Computed values

Task: estimate the ωB97X-D3(BJ) result for gaseous Co(tBu-dad)2⁻ (triplet, anion of: bis(1,4-di-tert-butyl-1,4-diazabutadiene)cobalt).
Answer: zero-point energy 15.672 eV

Task: estimate the r²SCAN result for the W_C defect in carbon in Fd-3m (total magnetic moment 0 μB for q = +2 and 1 μB for q = +1) (remark: one charge would lose its carrier to a band; such energies were too low in their lab check).
Answer: vertical emission energy if radiative (electron capture at charge +2) 3.51 eV and vertical photoionization energy (hole release from charge +2) 0.85 eV

Task: estimate the PBEsol on HSE06 geometries result for Se on N's site in wurtzite AlN in P63mc (charge 0, spin 1/2, about Cs symmetry, nucleus: Al with 4 N at 1.86 to 1.90 Å, 4.96 Å from the atom with the most spin, mean of 2 alike) (remark: the sign means little, as η is near 1).
Answer: quadrupole coupling eQVzz/h of ²⁷Al 2.08 MHz

Q: What does rev-vdW-DF2//r2SCAN+rVV10 give for Hf(NMe2)4 adsorbed on bare anatase TiO2(001) (coverage 0.78 per nm², reacted: split into HfC6H18N3 (on O and Ti) and C2H6N (on Ti), 1 Hf-N bond opened) (remark: not checked against measurements; the real surface's reconstruction is left out; the surface is metastable, as it has a lower form; other products may be lower)?
A: The reactive adsorption energy from the gas (negative if exothermic) is -4.56 eV.

Task: estimate the HSE06 on r2SCAN+rVV10 geometries result for single-layer NbOI2-type TaOClBr with Cl up and Br down (optimized from a polar starting geometry) (remark: not checked against measurements; it has no polar well).
Answer: calculated band gap 1.9 eV

Q: What does r2SCAN on r2SCAN+rVV10 geometries give for a C atom (bonded to H and 2 C, and to W of the surface; C-C 1.49 to 1.50 Å, C-surface W 2.36 Å) of intact adsorbed RuCp2 on bare W(110) (coverage 0.88 per nm²) (remark: partly dissociated, with a bond stretched by over 18%)?
A: The Bader charge of C (ground state) is -0.35 e, the Bader charge of C (with the core hole, counting its charge) is -1.20 e and the adsorbate's gain of Bader electrons with the core hole (which overstates the charge transfer) is 0.85.

Task: estimate the RPBE//rev-vdW-DF2 result for HCO adsorbed on Mo(110) precovered with 1.1 PhMe per nm² (1.75 nm² surface supercell) (remark: the same calculation in rev-vdW-DF2 missed its lab check on clean surfaces).
Answer: formation energy (against CH4(g), H2O(g) and H2(g)) 0.96 eV

Q: What does one-shot HSE06 on r2SCAN+rVV10 orbitals and geometries give for a slab model of the orthorhombic Pbcn Hf0.5Zr0.5O2 (111) surface (free-standing, 5 cation layers) (2 H2O adsorbed on each side of the slab per 48 Å² cell, Hf and Zr on alternating planes, indexed to a 4.9 × 5.7 × 5.2 Å bulk cell) (remark: not checked against measurements; it may have no barrier to the lower form; only metastable)?
A: The energy relative to the bulk monoclinic (P21/c) phase and free H2O at 0 K is 154.1 meV per cation.

Task: estimate the r2SCAN+rVV10 result for Cr adatom on freestanding h-BN monolayer with a B vacancy, biaxially stretched by 2% (remark: this method missed its lab check).
Answer: energy relative to an adatom on the pristine sheet (at its deepest site) -8.92 eV and energy relative to an adatom on the pristine sheet (at the transition state for passing through) -7.65 eV

Task: estimate the HSE06 on r2SCAN geometries result for the recoil ejection of GeF from the surface of initially bare Ge(100), with buckled dimers (p(2×2)), then modified (added HF: 3.1 per nm²) (kick along the outward normal to the group GeF as a whole, which has 3 Ge-Ge bonds to the surface and whose Ge lies 1.66 Å below the highest atom, 1.28 nm² cell at 0 K) (remark: the same calculation in r2SCAN missed its lab check on differences between elements' cohesive energies).
Answer: frozen-atom removal energy (to take neutral GeF far away with every atom frozen) 5.12 eV

Q: What does HSE give for the O_N-Si_B associate in hexagonal boron nitride (at the measured lattice, charge -1, spin 1/2, about C1 symmetry, nucleus: B with 3 N at 1.43 to 1.46 Å, 2.69 Å from the atom with the most spin) (remark: this charge is never the stable one)?
A: The quadrupole coupling eQVzz/h of ¹¹B is 3.71 MHz, the field-gradient asymmetry η is 0.10, the net spin on the atom (in its Voronoi cell) is 0.008 electrons, the net s spin on the atom (in its PAW sphere) is 0.002 electrons and the net p spin on the atom (in its PAW sphere) is 0.004 electrons.

Q: What does rev-vdW-DF2 on r2SCAN+rVV10 geometries give for one F atom on free-standing monolayer h-BN with a four-atom hole (one B and its three neighbours) (where it lands) (remark: bonds of the sheet break open)?
A: The net spin moment is 1 μB.

Task: estimate the r2SCAN+rVV10//rev-vdW-DF2 result for the reaction ZrCp2Cl* → ZrCp2* + Cl* on Al-terminated D023-ZrAl3(110) (remark: the same calculation in rev-vdW-DF2 missed its lab check; the barrier may be far too high, as the path may not begin at the reactant's lowest pose).
Answer: activation barrier from the adsorbed reactant 0.80 eV

Task: estimate the PBEsol on HSE06 geometries result for the Ga_Al-N_O associate in α-aluminium oxide (charge +2, spin 1/2, about C1 symmetry, nucleus: O with 3 Al at 1.87 to 2.06 Å and 1 Ga at 2.01 Å, 2.54 Å from the atom with the most spin).
Answer: isotropic ¹⁷O hyperfine coupling a -5.01 MHz, axial ¹⁷O hyperfine coupling b (A∥ = a + 2b) -9.77 MHz, quadrupole coupling eQVzz/h of ¹⁷O 2.17 MHz and net spin on the atom (in its Voronoi cell) 0.060 electrons

Task: estimate the r2SCAN with a full core hole result for an O atom (neighbours Ga at 1.85 Å (which has 4 O), Ga at 1.86 Å (4 O), Zn at 2.00 Å (4 O); 3.36 Å from the defect) at an O vacancy (charge +2; the missing O was bonded to 2 Ga and 1 Zn; nearest metals Zn at 2.1 Å, Ga at 2.3 Å, Ga at 2.9 Å, Ga at 3.0 Å and Zn at 3.7 Å) in amorphous indium gallium zinc oxide with an atomic ratio of In:Ga:Zn = 1:2:1 (smeared by 1 eV, energy axis anchored to the peak position measured for ZnO) (remark: such values missed their lab check; a learned potential made the glass).
Answer: onset of the O K-edge absorption (where the cross-section reaches 0.25 Mb) 532.45 eV, centroid of the O K-edge absorption (over 528 to 548 eV) 538.69 eV, peak energy of the O K-edge absorption (1st of 3 peaks) 534.9 eV, peak energy of the O K-edge absorption (2nd of 3 peaks) 538.1 eV and peak energy of the O K-edge absorption (3rd of 3 peaks) 543.9 eV

Q: What does binary-encounter-Bethe (BEB) theory on G0W0 levels//ωB97X-D3(BJ) give for gaseous CF3OO (name: trifluoromethylperoxyl radical) (remark: not checked against measurements)?
A: The electron energy at the peak of the ionization cross section is 117 eV.

Q: What does r²SCAN give for a Ga atom (bonded to 4 O; 3.36 Å from the defect) at an O vacancy holding one H (charge -1; as H on metal; the missing O was bonded to 2 Ga and 1 Zn; nearest metals Ga at 1.5 Å, Ga at 1.6 Å, Zn at 2.0 Å, Ga at 3.5 Å and Zn at 3.5 Å) in amorphous In-Ga-Zn oxide (In:Ga:Zn = 1:3:2) (remark: such values missed their lab check; a learned potential made the glass; metals trap two of the electrons, and in HSE06 such forms are almost never as stable as charge +1)?
A: The quadrupole coupling C_Q of ⁷¹Ga is -20.8 MHz and the field-gradient asymmetry η is 0.38.

Q: What does r2SCAN+rVV10 give for the reaction O-Ni(C5H5)* + HCOOH → O-Ni(O2CH)* + CpH (co-reactant's ligand exchange; following O-H* + NiCp2 → O-Ni(C5H5)* + CpH; the grafted Ni is bonded to one O of the surface) on low-cristobalite SiO2(101) with 4.9 single silanol groups per square nanometre (surface cell area 1.63 nm²)?
A: The length of the new Ni-O bond in the product is 2.02 Å.

Q: What does transition-state theory with Eckart tunneling on PBE0-D3(BJ)//ωB97X-D3(BJ) give for the gas-phase abstraction Ir(acac)(cod) + CH3 → Ir(CH3C(O)CHC(CH2)O)(cod) + CH4 (acac: acetylacetonate, cod: 1,5-cyclooctadiene) (remark: not checked against measurements)?
A: The log10 of the rate constant in cm³ molecule⁻¹ s⁻¹ (100 °C, high-pressure limit) is -15.5, the log10 of the rate constant in cm³ molecule⁻¹ s⁻¹ (200 °C, high-pressure limit) is -15.1, the log10 of the rate constant in cm³ molecule⁻¹ s⁻¹ (300 °C, high-pressure limit) is -14.7 and the log10 of the rate constant in cm³ molecule⁻¹ s⁻¹ (400 °C, high-pressure limit) is -14.4.

Q: What does r²SCAN give for an In atom (bonded to 6 O; 2.55 Å from the defect) at interstitial H (charge +1; as a hydroxyl; nearest metals Ga at 2.4 Å, In at 2.6 Å, Ga at 2.7 Å, Ga at 2.7 Å and In at 3.2 Å) in amorphous indium gallium zinc oxide with an atomic ratio of In:Ga:Zn = 3:2:1 (remark: not checked against measurements; a learned potential made the glass; without the cell's charged background, about 0.2 eV higher per unit of positive charge; with the core hole its sign may differ)?
A: The initial-state In 1s binding-energy shift (relative to its element's mean in the defect-free film) is 0.46 eV and the initial-state In 1s binding-energy shift (relative to the same atom without the defect) is 0.33 eV.

Task: estimate the r²SCAN result for an O atom (bonded to 3 Ga; 3.66 Å from the defect) at an O vacancy (charge 0; the missing O was bonded to 3 Ga; nearest metals Ga at 1.5 Å, Ga at 1.9 Å, Ga at 2.1 Å, Zn at 3.2 Å and Zn at 3.6 Å) in amorphous Ga-Zn-O with Ga:Zn = 1:1 (remark: such values missed their lab check; a learned potential made the glass; includes a lasting rearrangement of the glass).
Answer: quadrupole coupling C_Q of ¹⁷O 5.68 MHz and field-gradient asymmetry η 0.55

Task: estimate the harmonic transition-state theory on r2SCAN+rVV10//rev-vdW-DF2 result for the reaction Ti(CH3)Cl3* → TiCl3* + CH3* on Si-terminated C54-TiSi2(111) precovered with 8.8 CH3 per nm² (1.36 nm² surface supercell) (remark: the same calculation in rev-vdW-DF2 missed its lab check on clean surfaces' barriers; the surface itself rearranges; an adsorbed state may be short-lived; it may split as it lands; the layer rearranges into a higher form than its reference, and a lower one may exist; may include a further rebuilding of the surface; only an estimate, as no saddle converged; may be too fast, as any rise to the separated fragments isn't counted).
Answer: log10 of the forward rate constant in s⁻¹ (200 °C) -11.7, log10 of the forward rate constant in s⁻¹ (300 °C) -7.7 and log10 of the forward rate constant in s⁻¹ (400 °C) -5.0

Q: What does HSE06 on r2SCAN+rVV10 geometries give for wurtzite Zn0.67Mg0.33O doped with 4.17% Be on the cation sites (stress-free, single Zn30Mg16Be2O48 special quasirandom structure, lowest-barrier path found without constraints for polarization reversal in 48 formula units)?
A: The calculated band gap (at the transition state) is 3.4 eV.

Task: estimate the r2SCAN on r2SCAN+rVV10 geometries result for the reaction Si-O + CH3OH → Si-OCH3 + H-O of one molecule with one Si-O bond in HfSiO4 glass (one site selected for a low-lying product, d(Si–O) = 1.59 Å, ∠Si–O–Hf = 103°, attacked Si with 4 O neighbors, leaving O with 1 Si and 1 Hf) (remark: barely checked against measurements; a learned potential made the glass; probably about 0.2 eV too low, to judge by coupled cluster on molecules; the search is unsure in glasses with a metal; leaves out any barrier to the bond's final parting).
Answer: transition-state energy (relative to the free gas and the empty glass) 1.17 eV

Q: What does r2SCAN+rVV10 give for an unsaturated bond on a Si atom bonded to three C atoms, close to the interface of Al2O3 on 4H-SiC(0001) (0.9 Å into the 4H-SiC from interface 1, the Si face, (0001), of 4H-SiC against Al2O3, total charge 0, reaction: Si-H + H′2 → Si-H′ + HH′) (remark: one path at one site in one model; the same calculation in HSE06 missed its lab check)?
A: The forward barrier is 1.82 eV, the reverse barrier is 1.81 eV and the reaction energy (final less initial state) is 0.01 eV.

Q: What does r²SCAN give for polar orthorhombic (Pca21) Hf0.25Zr0.75O2 with Sr on 6.25% of the cation sites and compensating vacancies on 3.12% of the O sites (fully relaxed (zero stress), one Zr23Hf7Sr2O62 SQS realization, single ferroelectric domain, Voigt axes 1 ∥ long lattice vector and 3 ∥ P counted from fluorite) (remark: not checked against measurements)?
A: The elastic constant C11 is 329 GPa, the elastic constant C22 is 339 GPa, the elastic constant C33 is 348 GPa, the elastic constant C23 is 112 GPa, the elastic constant C13 is 102 GPa and the elastic constant C12 is 126 GPa.

Task: estimate the HSE06-D3(BJ)//r2SCAN+rVV10 result for the ligand transfer F* + AlCl(CH3)2 → CH3* + AlFCl(CH3), which hands CH3 to a top Ga atom (originally bonded to 3 N and 3 F) on (0001) surface of GaN with an F : top-Ga ratio of 3 : 4 (surface unit cell of 1.40 nm²) (remark: r2SCAN+rVV10 missed its lab check on barriers; a barrierless path may exist; a bond has opened before the start, over an unknown barrier; other bonds change too; the polar slab has an unscreened field).
Answer: activation barrier (from the adsorbed state) 0.30 eV and overall barrier (largest rise from any state to a later one, desorption included) 3.72 eV

Q: What does TASK on r2SCAN geometries give for GaAlAs2:Zn (P-4m2, [Zn] = 6.8×10²⁰ cm⁻³, 6.25% of Ga sites) (ordered alloy supercell, periodic charge-neutral doping, pristine r2SCAN lattice constants, SOC not included) (remark: not checked against measurements)?
A: The energy of the conduction valley at Γ relative to the band edge (undoped host) is 0.160 eV, the change on doping in the energy of the conduction valley at Γ relative to the band edge is 0.019 eV, the energy of the conduction valley at 0.94 of the way from Γ to M relative to the band edge (undoped host) is 0.352 eV and the change on doping in the energy of the conduction valley at 0.94 of the way from Γ to M relative to the band edge is -0.002 eV.

Q: What does HSE06 on r2SCAN geometries give for an O atom (bonded to 1 Ga and 3 Zn; 3.20 Å from the defect) at an O vacancy (charge +2; the missing O was bonded to 1 Ga and 3 Zn; nearest metals Zn at 2.1 Å, Zn at 2.3 Å, Zn at 2.5 Å, Ga at 3.1 Å and Zn at 3.3 Å) in amorphous Ga-Zn-O with Ga:Zn = 1:2 (remark: such values missed their lab check; a learned potential made the glass; includes a lasting rearrangement of the glass)?
A: The quadrupole coupling C_Q of ¹⁷O is 2.75 MHz.

Q: What does r2SCAN+rVV10 on rescaled rev-vdW-DF2 geometries give for the RuAl(110) slab with one Ir atom substituted at the Ru site 4.2 Å below its Al/Ru-terminated surface (remark: the same calculation in rev-vdW-DF2 missed its lab check on pure metals; the slab may have a lower magnetic state)?
A: The substitution energy (Ir taken from solid Ir, Ru returned to solid Ru) is -0.97 eV.

Q: What does DD-RSH-CAM give for the Ga_Ca defect in alpha-calcium fluoride (remark: a further charge may be stable; this method missed its lab check)?
A: The highest stable charge is 1 e and the lowest stable charge is -5 e.

Task: estimate the HSE06//r2SCAN+rVV10 result for the hydroxylated MgO(111) surface (13.1 bridging OH per nm²) after adsorption of 2.2 HCl per nm² (surface unit cell of 0.92 nm²).
Answer: highest occupied level of the slab's upper half (relative to vacuum) -7.20 eV and lowest unoccupied level of the slab's upper half (relative to vacuum) -1.75 eV